Calculated properties

α-LiAlO2 (space group R-3m), element: Li by r2SCAN, harmonic -> lowest zone-centre optical mode frequency calculated with r2SCAN (negative if imaginary) 258 1/cm, maximum Γ-point phonon frequency ω_max (r²SCAN, no non-analytic term correction) 733 1/cm, minimum r2SCAN phonon frequency at cell-doubling zone-boundary points (negative if imaginary) 110 1/cm, r2SCAN imaginary soft-mode frequency (most negative value, 0 if none) 0 1/cm, upper limit of the r2SCAN phonon spectrum 856 1/cm, r²SCAN mean phonon frequency 459 1/cm
indium tungstate (space group P2/c) by DD-r2SCANH with spin-orbit coupling -> DD-r²SCANH Eg(min. direct) − Eg(fundamental) 0.06 eV
EuB₂O₃F₂ (space group P31m) by a learned potential, harmonic, on a structure that the potential relaxed and DFT didn't -> lowest Γ-point optical phonon frequency from a machine-learned potential (negative if imaginary) 122 1/cm, ML-potential frequency of the top Gamma-point phonon excluding the LO shift 1081 1/cm, MLIP-predicted frequency of the softest cell-doubling mode (negative for an unstable mode) 80 1/cm, most negative phonon frequency (MLIP, 0 if no imaginary modes) 0 1/cm, MLIP maximum phonon frequency 1261 1/cm, mean phonon frequency ⟨ω⟩ (MLIP) 542 1/cm
LuCu3Fe4O12 (space group Im-3) by r2SCAN+U -> formation enthalpy -1.57 eV atom⁻¹
PuOF₂ (space group P6₃/mmc) by r2SCAN+rVV10 -> total magnetic moment per atom 1.00 μB/atom
VPSe3 (space group Cmc21), transition: Néel by r2SCAN fit to orders -> mean-field T_N from exchange constants fitted to magnetic orderings 709 K, Curie–Weiss temperature ΘCW from exchange parameters fitted to magnetic orderings -840 K, spin-wave bandwidth from exchange constants fitted to magnetic orderings 117 meV, magnon speed from a fit to the energies of magnetic configurations 50.6 km/s
cubic zirconium dioxide (space group Fm3̄m) by r2SCAN+rVV10 -> theoretical density 6.25 g/cm^3, energy above the convex hull of competing phases 46 meV atom⁻¹, cohesive energy 7.65 eV atom⁻¹; vs measured: density 5.9 g/cm³ (cubic, stabilised with CaO); ZrO2 (P21/c): cohesive energy 7.59 eV per atom (atomization enthalpy at 298 K, from measured heats, thermochemical cycle)
CsV(SO4)2 (space group P-3) by r2SCAN -> formation enthalpy -1.93 eV atom⁻¹